Simulation summary

Within r2SCAN meta-GGA, FrAuSn2 [Cmcm] is found to have an interband contribution to ε2 at 0.5 eV of 8.3, an interband contribution to ε2 at 0.75 eV of 14, an interband contribution to ε2 at 1 eV of 17, an interband contribution to ε2 at 1.25 eV of 11, an interband contribution to ε2 at 1.5 eV of 14 and an interband contribution to ε2 at 2 eV of 16. Within r2SCAN shifted to the HSE06 gap, CaMgSc4O8 [R3m] is found to have a zero-frequency electronic refractive index of 1.89, an ε_inf of 3.56, an index of refraction at 589 nm of 1.92, a birefringence Δn at long wavelengths of 0.034, an optical birefringence at 589 nm of 0.037 and an Abbe value of 41.